Calculated properties

formula  case  method  remark  result
InGaZnO4 (amorphous, quench rate = 270 K/ps)  O atom (neighbours Zn at 1.92 Å (which has 4 O), Zn at 1.97 Å (5 O), Zn at 2.07 Å (5 O), In at 2.13 Å (5 O); 2.47 Å from the defect) at interstitial H (charge 0; as H on metal; nearest metals Zn at 1.8 Å, Ga at 2.0 Å, Zn at 2.7 Å, In at 3.1 Å and Ga at 3.1 Å)  HSE06 on r2SCAN geometries  a learned potential made the glass; the structure isn't a minimum in HSE06; this form is never the stable one in HSE06  integrated s spin density within the atom's PAW sphere 0.003 electrons; p-projected spin density integrated over the atomic PAW sphere 0.066 electrons
amorphous ternary oxide containing indium and gallium in a mole ratio of 1 to 5  O atom (neighbours Ga at 1.88 Å (which has 4 O), Ga at 1.98 Å (5 O), Ga at 2.10 Å (5 O), Ga at 2.23 Å (6 O); H at 2.25 Å; 2.25 Å from the defect) at interstitial H (charge 0; as H on metal; nearest metals Ga at 2.1 Å, Ga at 2.2 Å, Ga at 2.9 Å, Ga at 2.9 Å and In at 3.1 Å)  LAK on r2SCAN geometries  a learned potential made the glass; the structure isn't a minimum in HSE06; this form is never the stable one in HSE06  integrated s spin density within the atom's PAW sphere 0.004 electrons; p-projected spin density integrated over the atomic PAW sphere 0.072 electrons
amorphous ternary oxide containing indium and gallium in a mole ratio of 1 to 1  O atom (neighbours Ga at 1.87 Å (which has 5 O), In at 2.09 Å (6 O), In at 2.19 Å (4 O), In at 2.40 Å (6 O); 3.54 Å from the defect) at an O vacancy (charge +1; the missing O was bonded to 2 In and 1 Ga; nearest metals In at 2.0 Å, In at 3.0 Å, Ga at 3.1 Å, Ga at 3.2 Å and Ga at 3.3 Å)  LAK on r2SCAN geometries  a learned potential made the glass; this form is never the stable one in HSE06  integrated s spin density within the atom's PAW sphere 0.008 electrons; p-projected spin density integrated over the atomic PAW sphere 0.064 electrons
In-Ga-Zn oxide (amorphous, 1:3:6 metal atomic ratio)  Ga atom (neighbours O at 1.79, 1.84, 1.88 and 1.90 Å; nearest metal Zn at 2.75 Å; 6.15 Å from the defect) at an O vacancy holding one H (charge 0; as H on metal; the missing O was bonded to 1 Ga and 3 Zn; nearest metals Ga at 1.8 Å, Zn at 1.9 Å, Zn at 2.2 Å, Zn at 2.7 Å and Zn at 3.3 Å)  LAK on r2SCAN geometries  a learned potential made the glass; this form is never the stable one in HSE06  integrated s spin density within the atom's PAW sphere 0.003 electrons; p-projected spin density integrated over the atomic PAW sphere 0.003 electrons; d-projected spin population within the atomic PAW sphere 0.001 electrons